Formula  Space group  System  Method  Vacuum work function [eV]
Ta2NbC3  P-3m1  (10-10) surface, 8.2 Å film  DFT (LDA)  4.50
Ti$_{2}$HfCN$_{2}$  P-3m1, no. 164  (10-10) facet, 8.0 Å slab  DFT-PBEsol  4.05
Co2NiSi6  Immm  (110) surface, 9.2 Å film  DFT (LDA)  5.34
ordered ScTa$_{0.5}$Nb$_{0.5}$N$_{2}$  P-6m2, no. 187  (11-20) facet, 6.2 Å slab  DFT-PBE  3.34